Simulation summary

| formula | symmetry | functional | cell volume per atom [Å³ per atom] |
|---|---|---|---|
| orthorhombic Cr2InAs3 | Pmn2_1 | r²SCAN+rVV10 | 20.1 |
| orthorhombic Co2InAlO6 | P2_12_12_1 | r²SCAN+U | 9.3 |